Computed values

BaMgAgGa in R3m, no. 160 (+2.4% [0001] uniaxial strain) was studied in N12 (remark: doubtful), where its energy relative to the unstrained cell equals 1.946 meV/atom. rock-salt SnTe in Fm-3m (-1.6% uniaxial strain along [001]) was studied in DFT-PBEsol, where its energy relative to the unstrained cell equals 3.537 meV/atom and its uniaxial stress, positive in tension equals -2.345 GPa. Within DFT-r2SCAN, Y4Rh3Pt in P4/mmm (+1% biaxial strain in the (110) plane) (remark: doubtful) is found to have an energy relative to the unstrained cell of 1.634 meV/atom. Within OFR2, L10 CoPt (-2.25% isotropic strain within the (001) plane) (remark: doubtful) is found to have an energy relative to the unstrained cell of 19.38 meV/atom. Within PET-OMat-S (machine-learned potential), Ru3PtAl4 in R-3m, no. 166 (+1.5% isotropic strain within the (0001) plane) is found to have an energy relative to the unstrained cell of 7.155 meV/atom and a mean in-plane stress, positive in tension of 5.489 GPa. AgCu in P4/mmm, no. 123 (-2% [100] uniaxial strain) was studied in DFT-PBEsol, where its energy relative to the unstrained cell equals 1.903 meV/atom. Within rev-vdW-DF2, SbAlCl6 in C2/m (-0.5% biaxial strain in the (010) plane) is found to have an energy relative to the unstrained cell of 0.111 meV/atom and a mean in-plane stress, positive in tension of -0.051 GPa. InGa3Sb3As in R3m, no. 160 (under uniaxial strain of -3% in the [11-20] direction, other dimensions fixed) was studied in DFT-r2SCAN, where its energy relative to the unstrained cell equals 9.190 meV/atom and its uniaxial stress, positive in tension equals -3.426 GPa. Within DFT (LDA), Ge2N2O in Cmc21 (+2% uniaxial strain along [010], other dimensions held) is found to have an energy relative to the unstrained cell of 2.818 meV/atom and a uniaxial stress, positive in tension of 3.506 GPa. CuAuSn in I4/mmm (+3% biaxial strain in the (001) plane) was studied in DFT-PBEsol (remark: doubtful), where its energy relative to the unstrained cell equals 9.490 meV/atom. Within PET-OMat-S (machine-learned potential), Fe13Ni in Amm2 (-1.5% biaxial strain in the (100) plane) is found to have an energy relative to the unstrained cell of 5.605 meV/atom and a mean in-plane stress, positive in tension of -6.387 GPa. TiAu4 in Pnma (+1.5% biaxial strain in the (001) plane, other dimensions held) was studied in DFT-r2SCAN (remark: doubtful), where its energy relative to the unstrained cell equals 7.873 meV/atom.